Simulation summary

tetragonal ordered Cd0.5Hg0.5Te (space group No. 115), +2% uniaxial strain along [100], other dimensions held; PBEsol; lowest Γ-point phonon frequency excluding acoustic modes (imaginary reported as negative): 25.35 cm-1
monoclinic ordered W0.5Mo0.5O3 (space group No. 4), +2.4% biaxial strain in the (001) plane, other dimensions held; PBEsol; lowest Γ-point phonon frequency excluding acoustic modes (imaginary reported as negative): 69.61 cm-1
hcp Al (space group P63/mmc), +4.5% shear strain between [1-100] and [11-20]; r2SCAN; lowest Γ-point phonon frequency excluding acoustic modes (imaginary reported as negative): 162.7 cm-1
orthorhombic Al4Ga2PNAs4 (space group No. 21); GFN1-xTB (tight binding); lowest Γ-point phonon frequency excluding acoustic modes (imaginary reported as negative): 58.72 cm-1
rhombohedral RbAsF6 (space group No. 148); PBEsol; lowest Γ-point phonon frequency excluding acoustic modes (imaginary reported as negative): 45.72 cm-1; ε_∞ (isotropic average): 2.029; isotropically averaged refractive index n(λ → ∞): 1.424; birefringence n_∥ − n_⊥ relative to the optic axis: 0.014
hexagonal ZrBeSi (space group No. 194), -1% biaxial strain in the (11-20) plane; PBEsol; lowest Γ-point phonon frequency excluding acoustic modes (imaginary reported as negative): 190.3 cm-1
cubic CoAl3 (space group No. 221), +2.4% uniaxial strain along [111]; PBEsol; lowest Γ-point phonon frequency excluding acoustic modes (imaginary reported as negative): 112.1 cm-1
YAu3 (space group Pm-3m); PET-OMat-S (machine-learned potential); lowest Γ-point phonon frequency excluding acoustic modes (imaginary reported as negative): 55.75 cm-1
WO3 (space group Pm-3m), +3% biaxial strain in the (001) plane; PBE; lowest Γ-point phonon frequency excluding acoustic modes (imaginary reported as negative): -424.8 cm-1
rhombohedral SnSi4CGe4 (space group No. 160); GFN1-xTB (tight binding); lowest Γ-point phonon frequency excluding acoustic modes (imaginary reported as negative): -91.76 cm-1
orthorhombic NbWO4 (space group No. 65), +3% biaxial strain in the (001) plane, other dimensions held; PBE; lowest Γ-point phonon frequency excluding acoustic modes (imaginary reported as negative): 146.4 cm-1
orthorhombic NbMo2 (space group No. 69); PBE; lowest Γ-point phonon frequency excluding acoustic modes (imaginary reported as negative): 144.4 cm-1
NiAl2 (space group Fm-3m); EAM (force field); lowest Γ-point phonon frequency excluding acoustic modes (imaginary reported as negative): 226.7 cm-1
wurtzite InAs (space group No. 186), +2.4% biaxial strain in the (11-20) plane; GFN1-xTB (tight binding); lowest Γ-point phonon frequency excluding acoustic modes (imaginary reported as negative): 21.27 cm-1
Sc2BN3 (space group C2/m); PET-OMat-S (machine-learned potential); lowest Γ-point phonon frequency excluding acoustic modes (imaginary reported as negative): -107.7 cm-1
tetragonal CsPbBr2Cl (space group No. 123), -1% biaxial strain in the (110) plane; PET-MAD-S 1.6 (machine-learned potential); lowest Γ-point phonon frequency excluding acoustic modes (imaginary reported as negative): -26.10 cm-1